crystal	symmetry	system	method	remark	quadrupole coupling constant CQ(²⁷Al) [MHz]	N↑ − N↓ in the atom's Voronoi cell [electrons]
alpha-Al2O3	R-3c	Si on Al's site next to interstitial O, charge 0, spin 1/2, about C1 symmetry, nucleus: Al with 6 O at 1.83 to 2.03 Å, 1.85 Å from the atom with the most spin	DD-PBE0 on HSE06 geometries	this charge is never the stable one	9.63	-0.007
Al1 N1	-	Li-for-Al substitution adjacent to a Ti-for-Al substitution (Li_Al–Ti_Al), charge +1, spin 1, about C1 symmetry, nucleus: Al with 4 N at 1.87 to 1.89 Å, 1.89 Å from the atom with the most spin	PBEsol on HSE06 geometries	the ground state is unsure	3.25	0.002